Computed values

According to B2GP-PLYP-D3(BJ)//ωB97X-D3(BJ), the gas-phase dissociative electron attachment e⁻ + SiH3(OPh) → SiH3⁻ + OPh (remark: not checked against measurements; spin-contaminated) has a thermodynamic threshold (T = 0 K) of 2.87 eV.